Q: What does SCAN+rVV10 give for In2Ga2AsP3 (space group C2)?
A: The energy relative to the composition-weighted average of InGaP2 and InGaAs2 in their I-42d forms is 3.830 meV per atom.